Calculated properties

a free-standing (101) film of 5 cation layers cut from tetragonal (P42/nmc) HfO2 (indexed on a 3.6 × 3.6 × 5.2 Å cell, with 5 H2O taken up on each face per 45 Å² cell) was studied in r²SCAN on r²SCAN+rVV10 geometries (remark: the same calculation in r2SCAN+rVV10 missed its lab check; it may have no barrier to the lower form; only metastable), where its specific surface energy (mean of both faces, relative to the crystal and free H2O at 0 K) equals -0.58 J/m^2 and its E$_{ads}$ per H$_{2}$O on the clean slab (negative if exothermic) equals -1.060 eV.
Within LDA on r²SCAN+rVV10 geometries, a free-standing (112) film of 8 cation layers cut from tetragonal (P42/nmc) ZrO2 (indexed on a 3.6 × 3.6 × 5.2 Å cell, with 1 HCl taken up on each face per 37 Å² cell) (remark: not checked against measurements; it may have no barrier to the lower form; only metastable) is found to have a specific surface energy (mean of both faces, relative to the crystal and free HCl at 0 K) of 0.70 J/m^2, an excess energy over the bulk monoclinic (P21/c) polymorph and free HCl molecules at 0 K of 256.5 meV per cation and an E$_{ads}$ per HCl on the clean slab (negative if exothermic) of -2.534 eV.
Within LDA on r²SCAN+rVV10 geometries, a free-standing (112) film of 8 cation layers cut from tetragonal (P42/nmc) Hf0.5Zr0.5O2 (indexed on a 3.6 × 3.6 × 5.2 Å cell, Hf and Zr in alternate planes, with 3 NH3 taken up on each face per 37 Å² cell) (remark: not checked against measurements; it may have no barrier to the lower form; only metastable) is found to have a specific surface energy (mean of both faces, relative to the crystal and free NH3 at 0 K) of 0.17 J/m^2 and an excess energy over the bulk monoclinic (P21/c) polymorph and free NH$_{3}$ molecules at 0 K of 134.4 meV per cation.